Calculated properties

MgRuIrSb (space group F-43m) was studied in DFT-HSE06, where its theoretical band-gap energy equals 0.00 eV.

Within DFT-HSE06, Ag3S2 (space group Fdd2) is found to have a theoretical band-gap energy of 0.00 eV.

Within DFT-HSE06, GdDyS2Br2 (space group Pmm2) (remark: 4f levels left out) is found to have a theoretical band-gap energy of 3.77 eV.

Within DFT-HSE06, C14H22Cl4N2NiO10 (space group P-1) is found to have a theoretical band-gap energy of 4.93 eV.

Within DFT-r2SCAN, BaCeZn2Si2 (space group P-3m1) is found to have a theoretical band-gap energy of 0.00 eV.

Within DFT-HSE06, Co2FeV3(PO4)6 (space group P1) is found to have a theoretical band-gap energy of 1.56 eV.

Within DFT-r2SCAN, PbCuHgO4 (space group Imma) is found to have a theoretical band-gap energy of 0.00 eV.

Within DFT-HSE06, NaSbP2S6 (space group P21) is found to have a theoretical band-gap energy of 3.04 eV.

LaCuTeSe (space group P21/c) was studied in DFT-HSE06, where its theoretical band-gap energy equals 1.02 eV.

Within DFT-r2SCAN, TiNi2Ir (space group P4/mmm) is found to have a theoretical band-gap energy of 0.00 eV.

NaSr2LaTi4O12 (space group P-42m) was studied in DFT-HSE06, where its theoretical band-gap energy equals 3.39 eV.

ZrCo6Ga5 (space group Cmmm) was studied in DFT-r2SCAN, where its theoretical band-gap energy equals 0.00 eV.

Within DFT-HSE06, C10H12N2 (space group P21/c) is found to have a theoretical band-gap energy of 5.03 eV.

Within DFT-HSE06, LiYGe2O6 (space group C2/c) is found to have a theoretical band-gap energy of 5.59 eV.

Within DFT-HSE06, Fr2HgF4 (space group I4/mmm) is found to have a theoretical band-gap energy of 3.69 eV.

Within DFT-HSE06, Na3CeNp2Te6 (space group C2/m) is found to have a theoretical band-gap energy of 1.28 eV.